Calculated properties

## Ni<sub>3</sub>AgCu<sub>2</sub>Sn<sub>2</sub> (space group Pm, No. 6)
r2SCAN meta-GGA results
density of states within about 0.4 eV of the Fermi level: 0.494 states/eV per atom

## (110) ErTl surface (space group Pm-3m, No. 221), 10.6 Å slab
r2SCAN meta-GGA results
remark: doubtful: the cells may be in different spin or electronic states, so their differences needn't come from the stated change
surface energy: 0.8 J/m2

## Cu<sub>2</sub>Al<sub>5</sub> (space group R-3m, No. 166), gallium replacing aluminum (next to 12 Al), 1 in every 35 substituted
HSE06 hybrid DFT results
substitution energy: 0.1 eV

## (110) Au<sub>4</sub>Si surface (space group I-42m, No. 121), 15.9 Å slab
r2SCAN meta-GGA results
density of states within about 0.2 eV of the Fermi level: 0.150 states/eV per atom

## Ni<sub>9</sub>PbGe<sub>2</sub> (space group P-3m1, No. 164)
GGA-PBEsol results
transverse speed of sound in a polycrystal: 2.822 km/s
elastic Debye temperature: 414.2 K

## V8Co (space group I4/mmm)
r2SCAN+rVV10 results
volume: 13 Å³/atom

## Nb2TiC3 (space group C2/m), (010) surface, 9.3 Å film
r2SCAN+D3(BJ) results
density of states within about 0.2 eV of the Fermi level: 0.397 states/eV per atom

## Zr<sub>3</sub>ZnN (space group Cmcm, No. 63), neutral zirconium vacancy (14-fold site), 30-site supercell, all Δμ = 0 relative to the elemental phases
BEEF-vdW results
remark: doubtful: it includes the strain energy of another functional's geometry
formation energy: 3.3 eV

## Ga5As3Sb2 (space group I-4m2), neutral Sb vacancy, 30-atom cell, from the pure elements
r2SCAN meta-GGA results
formation energy: 3.0 eV

## In2Ga5P3Sb4 (space group P1), Mg substituting for Ga (site 3 of 5), 1 in 15
r2SCAN meta-GGA results
calculated gap between filled and empty levels: 0.000 eV

## (110) K<sub>2</sub>NaCrH<sub>6</sub> surface (space group Fm-3m, No. 225), 8.5 Å slab
HSE06 hybrid DFT results
magnetic moment: 0.3 μB/atom

## (10-10) Rb<sub>2</sub>NaIrBr<sub>6</sub> surface (space group P-3m1, No. 164), 6.4 Å slab
r2SCAN meta-GGA results
ionization potential: 5.1 eV

## Co2AgAl (space group P-6m2), (11-20) surface, 5.3 Å film
r2SCAN meta-GGA results
surface energy: 1.5 J/m2

## SnSiGe<sub>2</sub> (space group P3m1, No. 156), neutral germanium on the silicon site (next to 1 Ge and 3 Sn), calculated in a cell of 32 atoms
PBEsol+D3(BJ) results
density of states within about 0.4 eV of the Fermi level: 0.108 states/eV per atom

## BaGdO<sub>2</sub> (space group R-3m, No. 166)
GGA-PBEsol results
formation energy: -2.9 eV/atom

## YScSe<sub>2</sub> (space group P-3m1, No. 164)
r2SCAN meta-GGA results
calculated band gap: 0.0 eV

## V<sub>4</sub>C<sub>2</sub>PS (space group P-6m2, No. 187)
LAK results
density of states within about 0.4 eV of the Fermi level: 0.564 states/eV per atom

## MnAgAl2 (space group P4/mmm), (110) surface, 3.9 Å film
r2SCAN meta-GGA results
mean distance to the nearest neighbour: 2.695 Å
distance between the film's outermost nuclei: 2.292 Å
shortest distance between two atoms: 2.677 Å

## CrFeIr6 (space group Pmma)
PET-OMat-S (machine-learned potential) results
remark: not the ground state
volume: 14 Å³/atom

## SrRh<sub>6</sub>SbAs<sub>3</sub> (space group P-6m2, No. 187), neutral antimony on the rhodium site (11-fold site), 33-site supercell, all Δμ = 0 relative to the elemental phases
HSE06 hybrid DFT results
remark: doubtful: it includes the strain energy of another functional's geometry
formation energy: 2.9 eV

## YLuAu<sub>6</sub> (space group Pmm2, No. 25)
WC results
density of states within about 0.4 eV of the Fermi level: 0.353 states/eV per atom
energy of mixing from YAu3 and LuAu3 in the Pmmn structure: 1.135 meV/atom

## Pb5CdS6 (space group P-3m1), (10-10) surface, 3.6 Å film
HSE06 hybrid DFT results
mean distance to the nearest neighbour: 2.614 Å
distance between the film's outermost nuclei: 3.963 Å
shortest distance between two atoms: 2.520 Å

## YBiO<sub>2</sub>I<sub>2</sub> (space group P4mm, No. 99), 2D slab, 2-layer-thick film
DFT-LDA results
remark: doubtful
ionization potential: 6.4 eV

## ScTiIr (space group P31m, No. 157), tungsten replacing titanium, 1 in every 9 substituted
vdW-DF-cx results
remark: doubtful: it includes the strain energy of another functional's geometry
substitution energy: 1.1 eV

## Co4CuGa5 (space group P4/mmm), (110) surface, 8.0 Å film
HSE06 hybrid DFT results
calculated band gap: 0.0 eV

## NaBa<sub>3</sub>Ta<sub>2</sub>O<sub>9</sub> (space group P-3m1, No. 164), neutral tantalum vacancy, calculated in a cell of 45 atoms
r2SCAN meta-GGA results
mean outward shift of the defect site's first shell of neighbours: -0.223 Å
largest shift of a host atom: 0.759 Å

## Fe3PtNi2 (space group Pmma)
HSE06 hybrid DFT results
density of states within about 0.4 eV of the Fermi level: 0.436 states/eV per atom
spin polarisation near the Fermi level: -48.10 %
largest spin moment on one atom: 3.379 μB

## SnGe<sub>4</sub>SiN<sub>8</sub> (space group F-43m, No. 216), neutral germanium on the nitrogen site (next to 3 Ge and 1 Si), 28-site supercell, all Δμ = 0 relative to the elemental phases
r2SCAN+D3(BJ) results
formation energy: 6.2 eV

## MgGaAlSe2Te2 (space group P1)
GGA-PBEsol results
bulk modulus: 31 GPa

## (100) BeZn<sub>2</sub>Te<sub>3</sub> surface (space group Imm2, No. 44), 10.4 Å slab
MS0 results
electron affinity: 3.2 eV

## (010) Ga<sub>5</sub>P<sub>4</sub>Sb surface (space group Cm, No. 8), 7.9 Å slab
HSE06 hybrid DFT results
calculated band gap: 1.7 eV

## Mn6FeGaN2 (space group Fm-3m), P substituting for N, 1 in 8
GGA-PBEsol results
remark: doubtful
density of states within about 0.4 eV of the Fermi level: 1.010 states/eV per atom
spin polarisation near the Fermi level: 3.73 %
net spin moment of the cell: 9.389 μB
largest spin moment on one atom: 2.406 μB